Q: What does r2SCAN+rVV10 give for a free-standing (100) slab of polar orthorhombic (Pca21) HfO2 with 6 cation layers (polar axis c, with 2 × (O replaced by 2 F) on each face per 25 Å² cell) (remark: not checked against measurements)?
A: The average bond length d_avg of F at the surface (cation coordination number 1) is 1.90 Å, the average Bader charge of surface F bonded to 1 cation is -0.66 e, the mean d(M–F_2c) at the surface is 2.09 Å, the average Bader charge of surface F_2c is -0.73 e, the mean d(M–O_3c) at the surface is 2.11 Å and the average Bader charge of surface O_3c is -1.32 e.